Simulation summary

r2SCAN+U gives Pr2NiTiO6 (P2_1/c) (remark: 4f moments left out) a magnetic moment of 0.00 μB/atom.
r2SCAN meta-GGA predicts that Ca3Pt3Al (Cmcm) has a magnetic moment of 0.00 μB/atom.
r2SCAN+rVV10 predicts that Bi6TeO12 (R-3) has a magnetic moment of 0.00 μB/atom.
r2SCAN+rVV10 gives La3AgSnS7 (P6_3) a magnetic moment of 0.00 μB/atom.
HSE06 hybrid DFT predicts that LiCuO (I4/mmm) has a magnetic moment of 0.00 μB/atom.
HSE06 hybrid DFT predicts that TbInO3 (P6_3cm) (remark: 4f moments left out) has a magnetic moment of 0.00 μB/atom.
r2SCAN+rVV10 gives stannite CuZn2InS4 a magnetic moment of 0.00 μB/atom.
r2SCAN meta-GGA predicts that HgGa4As4S (R3m) has a magnetic moment of 0.00 μB/atom.
r2SCAN meta-GGA predicts that Ga4As2O9 (Pbam) has a magnetic moment of 0.00 μB/atom.
r2SCAN meta-GGA predicts that beta-Mn2GeO4 has a magnetic moment of 0.00 μB/atom.
r2SCAN+rVV10 predicts that CuSn2Sb3 (P3m1) has a magnetic moment of 0.00 μB/atom.
r2SCAN0 predicts that MgAl6O10 (Cm) has a magnetic moment of 0.00 μB/atom.